{"compound": "a-SiO₂ (4.1 OH/nm²)", "system": "Hf atom (in C5H5Hf; bonded to 5 C, and to 3 O of the surface) of the adsorbed product of the step O-H* + (O)2Hf(C5H5)(NMe2)* → (O)3Hf(C5H5)* + HNMe2 (earlier: HfCp(NMe2)3 binds at O-H and loses NMe2 as HNMe2, then the grafted group loses NMe2 as HNMe2 to another O-H), surface coverage 0.69 nm⁻²", "method": "PBEsol ΔSCF on r2SCAN+rVV10 geometries", "remark": "not checked against measurements; one small patch, and a learned potential made the glass; the surface is metastable, as it has a lower form; the product may have lower forms; less sure for a transition metal in a compound", "core-level Hf 4f7/2 binding-energy shift (relative to Hf bonded to 3 N and 5 C in gaseous HfCp(NMe2)3) [eV]": 2.25}
{"compound": "tetragonal (P42/nmc) phase of Hf₀.₅Zr₀.₅O₂ doped with Mg on 3.12% of cation sites, with 1.56% of the O sites vacant for charge compensation", "system": "in-plane lattice fixed to the polar phase's (111) plane at +1% biaxial strain, most stable orientation of this phase, one Zr₁₆Hf₁₅MgO₆₃ special quasirandom structure", "method": "r2SCAN+rVV10", "remark": "this method missed its lab check; the tetragonal cell is distorted, and is tetragonal only on average", "energy relative to the polar Pca21 film [meV per formula unit]": 30.2}